Simulation summary

| formula | system | functional | remark | result |
|---|---|---|---|---|
| *Al(CH3)F → *AlF + *CH3 on the Al-terminated (10-11) facet of Ni2Al3 | - | r2SCAN+rVV10//rev-vdW-DF2 | this method puts whole depositions too far uphill | reaction energy relative to isolated adsorbed species, without coadsorbate interactions -0.18 eV |
| CHCO* → CH* + CO* on Ir(100) | - | rev-vdW-DF2 | not checked against measurements | reaction energy relative to isolated adsorbed species, without coadsorbate interactions -1.29 eV |
| bare MgO(100) | ligand transfer O* + BBr3 → O-BBr2* + Br*, which hands Br to a top Mg atom (originally bonded to 5 O), 1.41 nm² cell | HSE06-D3(BJ)//r2SCAN+rVV10 | not checked against measurements; the ligand ends on another atom | ΔE_rxn (separated reactants → product) -2.09 eV |
| cyclo[C(CCH3)CHCHCHCH]* → cyclo[C(CCH2)CHCHCHCH]* + H* on Co/Si-terminated CoSi2(110) | - | RPBE//rev-vdW-DF2 | not checked against measurements; the surface itself rearranges | reaction energy relative to isolated adsorbed species, without coadsorbate interactions 0.72 eV |
| Si(111) with one Br on each top Si atom | etch step (*Si)3SiBr + F(g) → Si-F-Si, with the radical bridging the two atoms whose bond has parted (F• breaking the Si-Si back bond), 1.15 nm² slab cell | rev-vdW-DF2//r2SCAN+rVV10 | not checked against measurements; its electronic state is in doubt | ΔE_rxn (separated reactants → product) -2.52 eV |
| vitreous SrTiO3 | reaction Sr-O + H2 → Sr-H + H-O of one molecule with one Sr-O bond, one site picked for a low TS, d(Sr–O) = 2.54 Å, CN(attacked Sr) = 7 O, CN(leaving O) = 1 Ti + 3 Sr, angles to the bond at O = 100°, 104°, 146° | r2SCAN on r2SCAN+rVV10 geometries | the same calculation in r2SCAN+rVV10 missed its lab check on reaction energies; a learned potential made the glass; other bonds change too; the search is unsure in glasses with a metal; reducing the cations instead may be far more favourable; the attacked bond doesn't fully break | reaction energy ΔE referenced to the isolated molecule and the bare glass, negative if favorable 0.34 eV |
| surface reaction Si3H8* + Cl* ⟶ SiH3SiH2SiH2* + HCl* over Si-terminated NbSi2(10-12) with 9.1 nm⁻² of preadsorbed Cl | slab cell with a surface area of 1.53 nm² | optB88-vdW//rev-vdW-DF2 | not checked against measurements; the surface itself rearranges; an adsorbed state may be short-lived; it may split as it lands; the layer rearranges into a higher form than its reference, and a lower one may exist; the layer rearranges into a lower form than its reference; the layer has a lower arrangement that the search missed; the search may have missed a lower arrangement of the layer; may include a further rebuilding of the surface | reaction energy relative to isolated adsorbed species, without coadsorbate interactions 0.63 eV |
| reaction SiCH3* → CH3* + Si* on Ni/Si-terminated NiSi(010) (axes b < a < c) | - | optB88-vdW//rev-vdW-DF2 | not checked against measurements | reaction energy relative to isolated adsorbed species, without coadsorbate interactions 0.06 eV |